First-principles data

SiI/NiSi2(111) (Si-terminated, Si precoverage 15.6 nm⁻²), 1.15 nm² cell; rev-vdW-DF2 (remark: the surface itself rearranges); net Bader charge on the adsorbate 0.00 e; work function change on adsorption -0.08 eV; highest harmonic wavenumber of the adsorbate 395 cm-1
WBr5 adsorbed on Si-terminated tetragonal WSi2(112) precovered with 5.6 I per nm², 1.24 nm² cell; rev-vdW-DF2 (remark: the surface itself rearranges; the layer has a lower arrangement that the search missed; may include a further rebuilding of the surface); net Bader charge on the adsorbate -0.10 e; work function change on adsorption 0.17 eV; highest harmonic wavenumber of the adsorbate 274 cm-1